Computed values

Q: What does r²SCAN+rVV10 give for a Pca2_1 HfO2 (011) slab in vacuum (7 cation layers) (uncapped clean surfaces, c-axis polar) (remark: not checked against measurements; it may have no barrier to the lower form; only metastable)?
A: The average bond length of 2-fold coordinated O at the positive polar surface is 2.00 Å, the average Bader charge of O_2c on the P+ surface is -1.29 e, the average bond length of 3-fold coordinated O at the positive polar surface is 2.13 Å and the average Bader charge of O_3c on the P+ surface is -1.32 e.

Task: estimate the r²SCAN+rVV10 result for an M-phase (P21/c) Hf0.5Zr0.5O2 (110) film with 4 layers of metal ions and vacuum on both sides (layered order with Hf and Zr each on every other plane, no surface passivation) (remark: not checked against measurements).
Answer: average metal–oxygen bond distance for surface O bonded to 2 cations 1.98 Å, average Bader charge on surface O atoms bonded to 2 cations -1.25 e, average metal–oxygen bond distance for surface O bonded to 3 cations 2.10 Å and average Bader charge on surface O atoms bonded to 3 cations -1.31 e

Task: estimate the r²SCAN+rVV10 result for a Pca2_1 ZrO2 (111) slab in vacuum (4 cation layers) ([001] polar axis, 1×2 in-plane supercell, 1 extra O²⁻ on the positive surface and 1 missing from the negative surface per 92 Å²) (remark: not checked against measurements).
Answer: average bond length of 2-fold coordinated O at the positive polar surface 2.01 Å, average Bader charge of O_2c on the P+ surface -1.27 e, average bond length of 3-fold coordinated O at the positive polar surface 2.16 Å, average Bader charge of O_3c on the P+ surface -1.34 e, average bond length of 4-fold coordinated O at the positive polar surface 2.22 Å and average Bader charge of O_4c on the P+ surface -1.36 e

Task: estimate the r²SCAN+rVV10 result for a free-standing (001) film of 10 cation layers cut from rutile (P42/mnm) TiO2 (2×2 cell, with 8 H2O taken up on each face per 84 Å² cell) (remark: not checked against measurements).
Answer: average metal–oxygen bond distance for surface O bonded to 2 cations 1.86 Å, average Bader charge on surface O atoms bonded to 2 cations -1.16 e, average M–OH bond length for surface OH coordinated to 1 cation 1.91 Å, mean Bader charge q_B of surface OH ligands bound to 1 metal centre -0.60 e, ⟨M–OH⟩ bond length for surface OH shared by 2 metal centers 2.01 Å and mean Bader charge q_B of surface OH species shared by 2 metal centres -0.63 e

Q: What does r²SCAN+rVV10 give for a free-standing (010) film of 5 cation layers cut from β (C2/m) Ga2O3 (indexed on a 12.2 × 3.0 × 5.8 Å cell, bare) (remark: not checked against measurements; it may have no barrier to the lower form; only metastable)?
A: The ⟨M–O⟩ bond length of 2-coordinated O at the higher-vacuum-level termination is 1.78 Å, the avg. O Bader charge (bound to 2 cations, higher-E_vac face) is -1.22 e, the ⟨M–O⟩ bond length of 3-coordinated O at the higher-vacuum-level termination is 1.92 Å and the avg. O Bader charge (bound to 3 cations, higher-E_vac face) is -1.28 e.